Simulation summary

Formula	Symmetry	Case	Theory	Remark	Indium-115 isotropic HFC constant [MHz]	Axial component of the ¹¹⁵In hyperfine tensor, (A∥ − a_iso)/2 [MHz]
bixbyite diindium trioxide	Ia-3, no. 206	V_O defect, charge +1, spin 1/2, about C1 symmetry, nucleus: In with 5 O at 2.08 to 2.19 Å, with the most spin	r2SCAN on HSE06 geometries	probably depends on the cell's size; the isotropic part lacks core polarization	766	14.8
InGaZnO4 (indium gallium zinc oxide)	P2/m, no. 10	V_Zn defect, Ga and Zn ordered in rows, charge +1, spin 1/2, about C1 symmetry, nucleus: In with 6 O at 2.15 to 2.23 Å, 4.69 Å from the atom with the most spin	HSE06 hybrid DFT	the state is in doubt; the isotropic part lacks core polarization	-7.26	0.20
diamond cubic elemental silicon	Fd-3m, no. 227	In_Si–In_Si pair, charge -1, spin 1/2, about D3d symmetry, nucleus: In with 3 Si at 2.51 Å and 1 In at 2.78 Å, part of the defect and with the most spin, mean of 2 alike	DD-PBE0 on HSE06 geometries	the isotropic part lacks core polarization	41.1	128
wurtzite ZnO	P63mc	In on Zn's site next to a vacancy of Zn, charge 0, spin 1/2, about C1 symmetry, nucleus: In with 4 O at 1.98 to 2.16 Å, part of the defect, 4.56 Å from the atom with the most spin	r2SCAN on HSE06 geometries	the isotropic part lacks core polarization	-6.31	0.02
ZB indium monophosphide	-	V_In–V_P pair, charge +1, spin 1/2, about Cs symmetry, nucleus: In with 4 P at 2.54 to 2.57 Å, 2.56 Å from the atom with the most spin	PBEsol on HSE06 geometries	the isotropic part lacks core polarization	-71.3	-1.82